Simulation summary

compound & space group & case & theory & migration barrier for Ta by vacancies along the easiest path, by a learned potential [eV] \\
\hline
Ta3W & Immm & ion: Ta, by: vacancy, directions: 1 & a learned potential (on structures that it relaxed and DFT didn't) & 1.09 \\